Computed values

We ran hybrid DFT (HSE06) on Ca2PdGe (space group P21/m) and found that its theoretical band-gap energy is 0.0 eV. When triclinic Mn5SnP6O24 (space group P1) is calculated with hybrid DFT (HSE06), the theoretical band-gap energy is 1.9 eV. We ran hybrid DFT (HSE06) on monoclinic ScY5Sb6 (space group C2/m) and found that its theoretical band-gap energy is 0.0 eV. When triclinic C6H9N3O5 (space group P-1) is calculated with hybrid DFT (HSE06), the theoretical band-gap energy is 4.0 eV.